Simulation summary

trigonal Hf3TaS7Se (P3m1) by BEEF-vdW (remark: doubtful) => density of electronic states g(E) within roughly 0.4 eV on either side of the Fermi level 0.228 states/eV per atom
orthorhombic vanadium niobium molybdenum telluride V2NbMoTe8 (Pmm2), neutral interstitial vanadium, 24-atom host supercell by r2SCAN+rVV10 (remark: doubtful) => density of electronic states g(E) within roughly 0.4 eV on either side of the Fermi level 0.437 states/eV per atom, spin polarisation near the Fermi level -32.14 %, cell spin magnetic moment 4.192 Bohr magnetons, highest spin moment of any atom 1.687 Bohr magnetons
rhombohedral TiTaNb2Co12 intermetallic (R3m), neutral titanium-on-cobalt antisite defect (next to 8 Co, 3 Nb and 1 Ti), 48-atom host supercell by DFT (r2SCAN) => density of electronic states g(E) within roughly 0.4 eV on either side of the Fermi level 0.857 states/eV per atom
D0c Pt3Al, gallium substituting for aluminum, site fraction 1/8 by DFT (r2SCAN) => density of electronic states g(E) within roughly 0.4 eV on either side of the Fermi level 0.486 states/eV per atom
CsCl-type IrAl by vdW-DF3-opt1 => density of electronic states g(E) within roughly 0.4 eV on either side of the Fermi level 0.371 states/eV per atom
Ba2Rh3IrSn4 (P-4m2), Cd substituting for Sn (site 2 of 3), 1 in 16 by mBEEF => density of electronic states g(E) within roughly 0.4 eV on either side of the Fermi level 0.589 states/eV per atom
monoclinic Zr4Nb2C3N3 (C2/m), tungsten substituting for zirconium, site fraction 1/12 by hybrid DFT (HSE06) => density of electronic states g(E) within roughly 0.4 eV on either side of the Fermi level 0.209 states/eV per atom
tetragonal scandium gallium telluride Sc5GaTe4 (I4/m) by TASK => density of electronic states g(E) within roughly 0.4 eV on either side of the Fermi level 0.460 states/eV per atom
monoclinic TaPtSe3Te (Cm), niobium substituting for tantalum, doped with 25% niobium by DFT (LDA) => density of electronic states g(E) within roughly 0.4 eV on either side of the Fermi level 0.479 states/eV per atom
D019 Fe3Ga (P63/mmc), palladium substituting for iron, site fraction 1/18 by DFT (r2SCAN) => density of electronic states g(E) within roughly 0.4 eV on either side of the Fermi level 0.587 states/eV per atom, spin polarisation near the Fermi level -41.99 %, cell spin magnetic moment 43.49 Bohr magnetons, highest spin moment of any atom 2.771 Bohr magnetons
monoclinic Ti3VZnAlC2 (Cm) by hybrid DFT (HSE06) => density of electronic states g(E) within roughly 0.4 eV on either side of the Fermi level 0.320 states/eV per atom
monoclinic calcium lanthanum tin nitride CaLa2SnN (P2/m) by r2SCAN+D3(BJ)-ATM => density of electronic states g(E) within roughly 0.4 eV on either side of the Fermi level 0.447 states/eV per atom
tetragonal hafnium germanide Hf2Ge (I4/mcm), bismuth substituting for germanium, site fraction 1/8 by HSE12 => density of electronic states g(E) within roughly 0.4 eV on either side of the Fermi level 0.231 states/eV per atom
orthorhombic scandium iridium chromium oxide Sc2IrCrO8 (Cmmm) by optPBE-vdW => density of electronic states g(E) within roughly 0.4 eV on either side of the Fermi level 0.442 states/eV per atom, spin polarisation near the Fermi level 23.99 %, highest spin moment of any atom 1.391 Bohr magnetons
monoclinic yttrium selenide Y3Se (C2/m) by DFT (PBEsol) => density of electronic states g(E) within roughly 0.4 eV on either side of the Fermi level 1.200 states/eV per atom
orthorhombic magnesium lanthanum iridium germanide MgLa2Ir3Ge4 (C222) by r2SCAN+SOC => density of electronic states g(E) within roughly 0.4 eV on either side of the Fermi level 0.532 states/eV per atom